ordered Cs<sub>0.5</sub>Rb<sub>0.5</sub>W<sub>2</sub>S<sub>6</sub> in No. 216; LDA (remark: doubtful: it includes the strain energy of another functional's geometry); enthalpy of formation -0.54 eV/atom
TiWSi<sub>2</sub> in No. 25; MS2 (remark: doubtful: it includes the strain energy of another functional's geometry); enthalpy of formation -0.19 eV/atom
Ga<sub>2</sub>O<sub>3</sub> in No. 160; BLYP (remark: doubtful: it includes the strain energy of another functional's geometry); enthalpy of formation -1.82 eV/atom; vs expt.: Ga2O3 (monoclinic, C2/m): formation enthalpy = -1089.1 kJ/mol (298 K)
TiInO<sub>3</sub> in No. 161; MACE-MPA-0 (machine-learned potential); enthalpy of formation -2.32 eV/atom